Computed values

Compound & System & Functional & Result \\
\hline
fluorinated α-phase Al2O3(0001) with 15.3 F per square nanometre & top Al atom (originally bonded to 3 O and 3 F) carrying 3 hfac (the surface has 3 F fewer), in-plane supercell area: 1.37 nm2 & r²SCAN+rVV10 & Bader charge q of the aluminum atom 2.62 e; overall QTAIM (Bader) charge of the ligands -2.63 e; displacement of the Al atom away from the surface 5.29 Å; number of remaining Al–surface bonds 0.0 \\
AlF3/α-AlF3(01-12) with one AlF3 unit added & added Al atom (originally bonded to 5 F) carrying 1 TMEDA (TMEDA = tetramethylethylenediamine), in-plane supercell area: 1.92 nm2 & r²SCAN+rVV10 & Bader charge q of the aluminum atom 2.59 e; overall QTAIM (Bader) charge of the ligands 0.14 e; displacement of the Al atom away from the surface 0.65 Å; shortest bond distance from the Al atom to the surface 1.75 Å; number of remaining Al–surface bonds 2 \\